Calculated properties

clean Ru(0001), WCl5 adsorbed, 1.01 nm² surface unit cell | rev-vdW-DF2//r2SCAN+rVV10 (remark: this method missed its lab check on desorption) | molecular ΔE_ads (negative for binding) -4.73 eV
OH-terminated α-cristobalite SiO2(101) bearing 4.9 single Si–OH groups per square nanometer, F atom (in F4HOW; bonded to W; one of 4 alike) of the adsorbed product of the step O-WF5* + H2O → O-WF4(OH)* + HF (earlier: WF6 binds at O-H and loses F as HF), at a coverage of 0.61/nm² | PBEsol ΔSCF on r2SCAN+rVV10 geometries (remark: not checked against measurements; the product may have lower forms; less sure, as electrons probably drifted into a level that the hole pulls down) | F 1s core-level shift (CLS) from the line of F bound to W in gas-phase WF6 -2.08 eV
bare m-HfO2(-111) surface, C atom (in C4H12NSi; bonded to N and 3 C) of reacted SiH2(NHtBu)2 (split into C4H12NSi (on Hf and O) and C4H10N (on Hf)), at a coverage of 0.76/nm² | r2SCAN ΔSCF on r2SCAN+rVV10 geometries (remark: not checked against measurements; other products may be lower) | core-level C 1s binding-energy shift (relative to C bonded to N and 3 C in gaseous SiH2(NHtBu)2) 0.53 eV | initial-state part of the C 1s shift (relative to C bonded to N and 3 C in gaseous SiH2(NHtBu)2) 1.53 eV | final-state (screening) part of the C 1s shift (relative to C bonded to N and 3 C in gaseous SiH2(NHtBu)2) -1.00 eV
low-density a-InGaZnO4 (ρ = 4.75 g/cm³), O atom (bonded to 1 In, 1 Ga and 1 Zn at 1.80 to 2.07 Å), defect-free, melt-quenched sample 3 | HSE06 on r2SCAN geometries (remark: such values missed their lab check; a learned potential made the glass) | nuclear quadrupole coupling constant C_Q of ¹⁷O 5.98 MHz
gas-phase dissociative ionization e⁻ + Ti(OMe)3(SMe) → Ti(OMe)2(SMe)⁺ + OCH3 + 2 e⁻ | PBE0-D3(BJ)//ωB97X-D3(BJ) (remark: not checked against measurements) | reaction threshold energy from thermochemistry at 0 K 10.62 eV
C2H4 on H-terminated Si(110), all top-layer Si dangling bonds capped by H, coverage 0.80 per nm², reacted: C2H5 (with H from the surface, on Si) | HSE06-D3//r2SCAN+rVV10 (remark: not checked against measurements; other products may be lower) | E_ads for reactive adsorption from the gas phase (negative if exothermic) -1.69 eV
O at the asymmetric 61.9° grain boundary (1 -5 5)/(-7 -1 1) (Σ17) in bcc Mo, lowest arrangement found, 1.41 solute atoms per nm² | r2SCAN + Landauer transport (remark: this method missed its lab check on pure metals' clean boundaries; the solute changed the boundary's structure) | segregation-induced change in GB specific resistance 0.115 fΩ m² | resistance-area product 1.07 fΩ m² | ⟨R⟩ for electrons impinging from the (1 -5 5) grain 55.0 % | ⟨R⟩ for electrons impinging from the (-7 -1 1) grain 57.4 % | Landauer–Büttiker conductance per unit area 0.5267 ×10¹⁵ S/m²
surface reaction HCO_ads → CH_ads + O_ads on CoSi2(110), Co/Si termination | optB88-vdW//rev-vdW-DF2 (remark: not checked against measurements) | surface reaction energy ΔE, each adsorbate in its own cell -1.50 eV
4H-carborundum, P interstitial (P_i), 4H host, orientation-averaged, 1×10²⁰ defects per cm³ in charge state +3, scattering by free electrons and holes omitted | r2SCAN + T-matrix and Boltzmann transport (remark: this method missed its lab check on dopants that give free carriers; the defect's scattering is probably a little low) | lattice thermal conductivity suppression (1 − κL/κL,0) at room temperature 42 % | 1/κ_defective − 1/κ_pristine at room temperature 1.7 m K/kW